| Crystal | Symmetry | Case | Functional | Remark | Result |
|---|---|---|---|---|---|
| aqueous cleavage of the Ti-N bond of Ti(OH)3-NHTi(OH)3 (a cluster model of the oxidised surface of a nitride of Ti) by water (helped by NH3) | - | reactants plus 3 explicit H2O, etchant conc. 1 M, hydrolysis route | r2SCAN-D4/SMD//B3LYP-D4 | this method missed its lab check; the metal has fewer neighbors than in many solids, so may react far more easily than its film; the metal may hold too few waters; ωB97M-V's barriers on metals are below measured ones; forms with a further bridge, which can be much lower, were left out | Gibbs energy barrier at 25 °C (largest rise from the reactants or any minimum reached first) 11.7 kJ/mol; log10 of the Eyring rate per bond in s⁻¹ (25 °C, 1 mol/L of etchant) 10.7 |
| lone yttrium atom on a free-standing one-layer 1T-HfSe2 membrane with two Se vacancies, one in each face and as near each other as possible | - | where the adatom comes to rest | r2SCAN+rVV10 | the spin state depends on the k-mesh | Hirshfeld moment of Y 0.23 μB; net spin moment 1 μB |
| vapor-phase SiCl2 insertion into a bond of Ti(CH3)Cl3 producing Ti(SiCl2CH3)Cl3 | - | - | transition-state theory with Eckart tunneling on PBE0-D3(BJ)//ωB97X-D3(BJ) | the same calculation in ωB97M-V missed its lab check on rates; may be far slower at low pressure | log10 of the rate constant in cm³ molecule⁻¹ s⁻¹ (100 °C, high-pressure limit) -13.8; log10 of the rate constant in cm³ molecule⁻¹ s⁻¹ (200 °C, high-pressure limit) -14.0; log10 of the rate constant in cm³ molecule⁻¹ s⁻¹ (300 °C, high-pressure limit) -14.1; log10 of the rate constant in cm³ molecule⁻¹ s⁻¹ (400 °C, high-pressure limit) -14.1 |
| HI_ad on the iridium (111) facet already bearing Cp ligands at a surface density of 1.9 nm⁻² | - | simulation cell of 1.61 nm² in the surface plane | optB88-vdW//rev-vdW-DF2 | the same calculation in rev-vdW-DF2 missed its lab check on clean surfaces; the layer rearranges into a lower form than its reference; an adsorbed state may be short-lived; the clean surface was searched harder than the layer; the clean surface's cell may differ in width; it binds differently on the clean surface | change in adsorption energy from the clean surface (positive if weaker) 0.16 eV |
| the aqueous oxidation of the In-P bond of In(OH)2(H2O)-PH2 (a cluster model of InP) by HO2⁻ | - | 3 further explicit waters, etchant at 1 mol/L, multistep oxidation | r2SCAN-D4/SMD//B3LYP-D4 | this method missed its lab check; in ωB97M-V/SMD it lies below a neighboring minimum, so is no barrier from that side; includes the metal's uptake of water; the metal may hold too few waters | Gibbs energy of the second transition state relative to the separated reactants (In-O forms, 25 °C) -350.5 kJ/mol |
| Au | Fm-3m | dissolved Co | RPBE on r2SCAN geometries | the same calculation in r2SCAN missed its lab check on differences between solutes | equilibrium activation energy of diffusion by vacancies, from its most stable site 0.92 eV |
| amorphous Ga-Zn mixed oxide with a molar Ga-to-Zn ratio of 1:2 | - | O atom (bonded to 1 Ga and 3 Zn; 3.94 Å from the defect) at interstitial H (charge +1; as a hydroxyl; nearest metals Zn at 2.2 Å, Ga at 2.5 Å, Zn at 2.5 Å, Zn at 2.9 Å and Ga at 3.0 Å) | DFT (r2SCAN) | not checked against measurements; a learned potential made the glass; without the cell's charged background, about 0.2 eV higher per unit of positive charge; with the core hole its sign may differ | initial-state O 1s binding-energy shift (relative to its element's mean in the defect-free film) 0.40 eV; initial-state O 1s binding-energy shift (relative to the same atom without the defect) 0.17 eV |
| reconstructed a-SiO2 surface with OH, further modified with 2.8 HCl per nm² | - | recoil ejection of Cl from the surface, kick along the outward normal to the Cl atom, which has no covalent bonds to the surface and lies 0.25 Å below the highest atom, 1.45 nm² cell at 0 K | r2SCAN molecular dynamics | not checked against measurements; a learned potential made the glass; it's so stretched that it may come apart | outward kinetic energy left to the fragment of 2 Cl, 4 H and 1 O once it has escaped (estimated after a recoil of 3.69 eV) 0.23 eV |
| amorphous Ga-Zn mixed oxide with a molar Ga-to-Zn ratio of 1:1 | - | O atom (neighbours Ga at 1.85 Å (which has 4 O), Ga at 1.94 Å (5 O), Ga at 2.01 Å (5 O)), defect-free, melt-quenched sample 2, broadened by 1 eV, energy scale aligned to the experimental peak of ZnO | LAK with a full core hole on r2SCAN geometries | not checked against measurements; a learned potential made the glass | peak cross-section of the O K-edge absorption (1st of 4 peaks) 1.23 Mb; peak cross-section of the O K-edge absorption (2nd of 4 peaks) 0.76 Mb; peak cross-section of the O K-edge absorption (3rd of 4 peaks) 0.64 Mb; peak cross-section of the O K-edge absorption (4th of 4 peaks) 0.64 Mb |
| monoclinic ZrO2(001) hydroxylated to 7.5 bridging OH/nm² | - | reaction O-H* + SiH3(NiPr2) → O-SiH3* + HNiPr2 (first ligand exchange), periodic cell with a 1.07 nm² cross section | rev-vdW-DF2//r2SCAN+rVV10 | not checked against measurements; other bonds change too | adsorption energy before reaction (negative if bound) -0.79 eV; reaction energy (from the separated reactants to the separated products) -0.69 eV; reaction energy (from the separated reactants to the adsorbed products, before desorption) -1.35 eV; desorption energy of the gaseous product 0.66 eV |
| the reaction H2O* → OH* + H* on Rh(211) precovered with 1.7 (MeCp) per nm² | - | 1.78 nm² cell | optB88-vdW//rev-vdW-DF2 | the same calculation in rev-vdW-DF2 missed its lab check on clean surfaces' barriers; the layer has a lower arrangement that the search missed; counts from the reactant's rearranged layer; any barrier to entering the layer is left out | energy of the transition state relative to the gas-phase reactant 0.08 eV |
| diamond cubic silicon | #227 | complex of an interstitial F atom and a substitutional S atom (F_i–S_Si), charge 0, spin 1/2, about Cs symmetry, nucleus: Si with 1 F at 1.62 Å and 3 Si at 2.32 to 2.33 Å, 4.42 Å from the atom with the most spin | DD-PBE0 on HSE06 geometries | probably depends on the cell's size; sensitive to the k-mesh | net spin on the atom (in its Voronoi cell) 0.021 electrons |
| the aqueous cleavage of the Si-H bond of SiH(CH3)2-H (a cluster model of hydrogen-rich SiC or SiCO) by HF2⁻ | - | 3 further explicit waters, etchant at 1 mol/L, direct path with no adduct | ωB97M-V/SMD//B3LYP-D4 | this method missed its lab check | Gibbs energy barrier at 25 °C (largest rise from the reactants or any minimum reached first) 83.7 kJ/mol; log10 of the Eyring rate per bond in s⁻¹ (25 °C, 1 mol/L of etchant) -1.9; log10 of the second-order Eyring rate constant per bond in L mol⁻¹ s⁻¹ (25 °C, dilute limit) -1.9 |
| amorphous HfO2 bearing 6.7 OH groups per square nanometer | - | Hf atom (in C7H12HfNO; bonded to N, O and 5 C, and to 2 O of the surface) of the adsorbed product of the step O-Hf(C5H5)(NMe2)2* + H2O → O-Hf(C5H5)(NMe2)(OH)* + HNMe2 (earlier: HfCp(NMe2)3 binds at O-H and loses NMe2 as HNMe2), coverage 0.84 × 10¹⁴ cm⁻² | r2SCAN+rVV10 | one small patch, and a learned potential made the glass; the product may have lower forms | bond length Hf-N 2.08 Å; bond length Hf-O 2.09 Å; shortest bond length Hf-C 2.52 Å; longest bond length Hf-C 2.56 Å; shortest bond length Hf-O (to the surface) 1.93 Å; longest bond length Hf-O (to the surface) 2.37 Å |
| zircon-type ZrSiO4 | - | complex of an O vacancy and Si-site P (V_O–P_Si), lowest-energy configuration for each charge state | hybrid DFT (HSE06) | the spin is unsure; not checked against measurements | change in formation energy at a hydrostatic volume change of -1.5% (charge -1, Fermi level at the valence band top) -36 meV; change in formation energy at a hydrostatic volume change of +1.5% (charge -1, Fermi level at the valence band top) 8 meV; change in formation energy at -2% biaxial strain in the (001) plane (charge -1, Fermi level at the valence band top) -185 meV; change in formation energy at +2% biaxial strain in the (001) plane (charge -1, Fermi level at the valence band top) 36 meV; change in formation energy at -1% strain under uniaxial stress along [100] in the most favourable orientation (charge -1, Fermi level at the valence band top) -51 meV; change in formation energy at +1% strain under uniaxial stress along [100] in the most favourable orientation (charge -1, Fermi level at the valence band top) 10 meV |
| rutile GeO2 | P42/mnm | Cu on Ge's site, net spin 3 μB at charge 0 and 2 μB at charge -1 | HSE06 + one-dimensional multiphonon theory | from an extrapolated curve; near or past the s-wave limit, so it only shows fast capture; such values missed their lab check badly, and real capture can be far faster | direct multiphonon capture cross-section at 300 K (hole capture at charge -1) 6.1e-14 cm²; direct multiphonon capture cross-section at 150 K (hole capture at charge -1) 5.4e-14 cm²; direct multiphonon capture cross-section at 450 K (hole capture at charge -1) 7.4e-14 cm²; direct multiphonon capture coefficient at 300 K (hole capture at charge -1) 6.3e-07 cm³/s; activation energy of the capture cross-section near 300 K (hole capture at charge -1) 0.01 eV |
| substitutional carbon (C_O) with additional hydrogen near the a-HfO2/a-InGa3Zn2O8 heterointerface | - | 6.8 Å into the a-InGa3Zn2O8 from interface 2 | hybrid DFT (HSE06) | one site in one model; the passivant doesn't stay bonded at the defect | net spin moment (charge state +7) 0.00 μB |
| As_Ga near the HfO2/GaAs(110) interface | - | in GaAs, 4.9 Å off interface 2, lower face (110) of GaAs against HfO2, bonded to 4 As | TASK | one site in one model; the same calculation in HSE06 missed its lab check | transition level above valence band of GaAs (+2/+1) 0.18 eV; transition level above valence band of GaAs (+1/0) 0.60 eV; transition level above valence band of GaAs (0/-2) 1.18 eV |
| AlN (wurtzite), Be content 25% and Ti content 25% of cation sites | - | σ = 0, Al24Be12Ti12N48 SQS (one configuration), lowest path found for P reversal of 48 f.u., no constraint on the path | DFT-PBEsol | not checked against measurements | switching barrier 52.0 meV per formula unit |
| wurtzite AlN | P63mc | Ca on Al's site next to interstitial H, charge -1, spin 1/2, about Cs symmetry, nucleus: Al with 4 N at 1.82 to 1.91 Å, 3.91 Å from the atom with the most spin, mean of 2 alike | DD-PBE0 on HSE06 geometries | this charge is never the stable one | quadrupole coupling eQVzz/h of ²⁷Al -4.21 MHz; net spin on the atom (in its Voronoi cell) 0.015 electrons |
| the reaction Si2Cl6* → 2 SiCl3* on Si-terminated CoSi2(111) precovered with 8.1 Cl per nm² | - | 1.12 nm² cell | rev-vdW-DF2 | this method missed its lab check on clean surfaces' barriers; the surface itself rearranges; the barrier may be too high, as the path starts above the reactants' lowest state; the layer rearranges into a higher form than its reference, and a lower one may exist; only an estimate, as no saddle converged; further bonds break past the saddle | activation barrier from the adsorbed reactant 5.71 eV |
| protolytic elimination of HF from Ti(CH3O)3F + CH3OH to form Ti(CH3O)4 in the gas phase | - | - | ωB97X-D3(BJ) | - | Ti-F distance (reacting bond in the first reactant) 1.79 Å; Ti-F Mayer bond order (reacting bond in the first reactant) 0.88; Hirshfeld charge on the Ti in the first reactant 0.69 e; H-O distance (reacting bond in the second reactant) 0.96 Å; H-O Mayer bond order (reacting bond in the second reactant) 0.98 |
| Si(001)–Al2O3 interface | - | Si atom (bonded to 4 Si at 2.35 to 2.37 Å; 5.6 Å from the defect's centre; 8.6 Å into the Si from the other interface) at interstitial H (charge -1; 7.4 Å into the Si from the interface) in a stack | HSE06 ΔSCF | atoms' shifts narrowly missed their lab check; one small model of the interface; the frozen core made Si's shifts 12% too large in test molecules | core-level Si 2p binding-energy shift (relative to the mean line inside the Si without the defect) -0.35 eV |
| amorphous Al2O3 bearing 7.2 OH groups per square nanometer | - | Ta atom (in C16H41N4Ta; bonded to 4 N, and to O of the surface) of reacted Ta(NtBu)(NEt2)3 (turned into C16H41N4Ta (with H2 from the slab, on O)), coverage 0.45 × 10¹⁴ cm⁻² | r2SCAN on r2SCAN+rVV10 geometries | one small patch, and a learned potential made the glass; the surface is metastable, as it has a lower form; other products may be lower | Bader charge of Ta (ground state) 2.50 e; Bader charge of Ta (with the core hole, counting its charge) 2.28 e; adsorbate's gain of Bader electrons with the core hole (which overstates the charge transfer) 0.22 |